First-principles data

formula & space group & case & theory & lattice constant a [Å] & mean distance from the doped site to its 12 nearest neighbours [Å] & change in volume per atom [%] \\
\hline
Ca4MgAu & F-43m & Li substituting for Mg, 1 in 4 & r²SCAN & 14.65 & 3.567 & 0.246 \\